Crystal  Case  Theory  Remark  Energy of the transition state less that on the clean surface, both relative to the gas [eV]
dissociation step H$_2$(a) → 2 H(a) over Mo(110) with an adlayer of 12.5 CO per nm²  lateral cell area: 1.12 nm²  RPBE//rev-vdW-DF2  it binds differently on the clean surface  1.34
H$_2$(ads) → 2 H(ads) on Cp-covered Rh(111) (2.5 Cp nm⁻²)  lateral cell area: 1.57 nm²  optB88-vdW//rev-vdW-DF2  the same calculation in rev-vdW-DF2 missed its lab check on clean surfaces' barriers; the clean surface's cell may differ in width; the top lies below the separated reactants or products  0.20
Ru(PF$_3$)$_5$* → Ru(PF$_3$)$_4$* + PF$_3$* on Ru(0001) precovered with 7.5 O atoms/nm²  lateral cell area: 1.59 nm²  rev-vdW-DF2  this method missed its lab check on clean surfaces' barriers; the clean surface's cell may differ in width; the clean surface's value is doubtful  0.37
reaction Ir(EtCp)(chd)* → Ir(chd)* + (EtCp)* on Ir(111) precovered with 1.2 (EtCp) per nm²  1.61 nm² cell, chd: 1,3-cyclohexadiene  optB88-vdW//rev-vdW-DF2  the same calculation in rev-vdW-DF2 missed its lab check on clean surfaces' barriers; DFT didn't follow the whole path; the saddle is mainly another motion than the bond's breaking; the clean surface's value is doubtful  0.45
reaction SiCl2SiCl3* → SiCl3* + SiCl2* on Si-terminated tetragonal MoSi2(112) precovered with 7.3 N per nm²  lateral cell area: 1.24 nm²  RPBE//rev-vdW-DF2  the layer has a lower arrangement that the search missed; the surface itself rearranges; may include a further rebuilding of the surface; a lower path, on which other bonds change too, may exist; the clean surface's value is doubtful  1.30
reaction Cu(hfac)(vtms)* → Cu(hfac)* + vtms* on Al-terminated θ-CuAl2(001) precovered with 5.5 CH3 per nm²  1.83 nm² cell, hfac: hexafluoroacetylacetonate, vtms: vinyltrimethylsilane, SiC5H12  rev-vdW-DF2  this method missed its lab check on clean surfaces' barriers; the saddle has no imaginary mode on a rigid slab; the surface itself rearranges; the layer rearranges into a higher form than its reference, and a lower one may exist; the clean surface's value is doubtful; further bonds break past the saddle  1.34
reaction N2* → 2 N* on Co/Si-terminated CoSi(100) precovered with 15.4 Si per nm²  lateral cell area: 1.17 nm²  r2SCAN+rVV10//rev-vdW-DF2  the same calculation in rev-vdW-DF2 missed its lab check on clean surfaces' barriers; the surface itself rearranges; the slab's lower magnetic state isn't used; it binds differently on the clean surface  -0.92
reaction Ni(CH2CHCH2)(Cp)* → Ni(cyclo[CCHCHCHCH])(CH2CHCH2)* + H* on Al/Ni-terminated NiAl(110) precovered with 0.6 Ni(Cp) per nm²  lateral cell area: 1.64 nm²  rev-vdW-DF2  this method missed its lab check on clean surfaces' barriers; DFT didn't follow the whole path; the clean surface's cell may differ in width  -0.15
elementary step *SiH$_4$ → *SiH$_3$ + *H on Si-terminated C54-TiSi$_2$(111) in the presence of 4.4 preadsorbed CH$_3$CH(CH$_3$)O per nm²  lateral cell area: 1.36 nm²  optB88-vdW//rev-vdW-DF2  the same calculation in rev-vdW-DF2 missed its lab check on clean surfaces' barriers; the layer has a lower arrangement that the search missed; the surface itself rearranges; counts from the reactant's rearranged layer; the top may be too high, as its layer is in a higher form than the reactant's; the search may have missed a lower arrangement of the layer; the clean surface's value is doubtful; it binds differently on the clean surface  0.96